Computed values

## tetragonal MgHgGeS4 (110) (space group #82), against: ZnO
r²SCAN+rVV10 results
semilocal IP: 6.73 eV
electron affinity Eea calculated with a semilocal XC functional: 4.70 eV